Compound  Method  Remark  Theoretical optical band gap (Tauc) [eV]  Real part of the refractive index at 633 nm
glassy 42HfO2-30ZrO2-28TiO2 (mol%)  r2SCAN with HSE06's shift  a learned potential made the glass  4.272  2.230
glassy 56.5HfO2-30.5ZrO2-7.3Al2O3-5.6Nb2O5 (mol%)  r2SCAN with HSE06's shift  a learned potential made the glass  4.637  2.089